DFT results

MnFeRhGe (F-43m) was studied in DFT (r2SCAN), where its average volume per atom equals 12.6 Å³/atom.
Within PET-OMat-S (machine-learned potential), SrCoGaO₆ (P312, trigonal) is found to have an average volume per atom of 13.3 Å³/atom.